DFT results

- (Sr, Nb)-codoped t-Hf<sub>0.5</sub>Zr<sub>0.5</sub>O<sub>2</sub> (P42/nmc) with dopants on 6.25% and 12.5% of cation sites, respectively, stress-free, Hf<sub>13</sub>Zr<sub>13</sub>Nb<sub>4</sub>Sr<sub>2</sub>O<sub>64</sub> SQS supercell, one configuration: r2SCAN+rVV10 (remark: the tetragonal cell is distorted, and is tetragonal only on average) effective coordination number of Sr 7.8, mean bond length of Sr 2.440 Å, effective coordination number of O 3.0, mean bond length of O 2.107 Å
- Hf<sub>0.5</sub>Zr<sub>0.5</sub>O<sub>2</sub> + 3.12 at.% Sr (cation basis), orthorhombic Pbca, antipolar, with 1.56% of O sites empty to balance the dopant charge, Zr<sub>16</sub>Hf<sub>15</sub>SrO<sub>63</sub> SQS supercell, one configuration, matched to the polar phase's (111) plane at +2% biaxial strain, own lowest-energy orientation: r2SCAN+rVV10 effective coordination number of Sr 6.6, mean bond length of Sr 2.489 Å, effective coordination number of Hf 6.6, mean bond length of Hf 2.140 Å, effective coordination number of Zr 6.6, mean bond length of Zr 2.159 Å